DFT results

Compound & Symmetry & Method & Spin moment per Yb atom [Bohr magnetons] \\
\hline
KYbSiS4 & P21 & optB86b-vdW & 0.55 \\
zircon-type ytterbium orthovanadate & - & r²SCAN+rVV10 & 0.97 \\